Simulation summary

MACE-MPA-0 (machine-learned potential) run on TiAlCo6 in P4/mmm finished: V/N = 12 Å³/atom
revPBE run on Fe3PtPdNi in #25 finished: density of electronic states g(E) within roughly 0.2 eV on either side of the Fermi level = 0.586 states/eV per atom, spin polarization near EF = -47.08 %, highest spin magnetic moment among all atomic sites = 2.975 μ_B